## PbSnSSe (11-20) (R3m), 8.5 Å thick film
PBE results
ionization potential: 4.52 eV

## Pd2Al (010) (Pnma), 6.2 Å thick film
EAM (force field) results
remark: doubtful: this method may have relaxed the cell to another structure than the given one
surface energy: 1.43 J/m²